DFT results

Formula & Space group & System & Theory & Strain perpendicular to the (001) plane [%] \\
\hline
Sr2ZnN2 & I4/mmm & +2% biaxial strain in the (001) plane & PBEsol & -0.742 \\
Sr2CdAlBi4 & I-4m2 & -1.5% biaxial strain in the (001) plane & PBE & 2.077 \\
tetragonal SiS2 & I-42d & -1.5% biaxial strain in the (001) plane & LDA & 1.823 \\
tetragonal YBaCuRuO₅ & No. 99 & (001) biaxial strain, ε = -0.8% & PBEsol & 0.841 \\
tetragonal PrOCl & No. 129 & (001) biaxial strain, ε = +1.5% & LDA & -1.619 \\
Hf4N3 & I4/mmm & -0.5% biaxial strain in the (001) plane & r2SCAN & 0.346 \\
L10 NiFe & P4/mmm & +1% biaxial strain in the (001) plane & PBE & -0.977 \\
SnGe & I-4m2 & +0.8% biaxial strain in the (001) plane & r2SCAN & -0.700 \\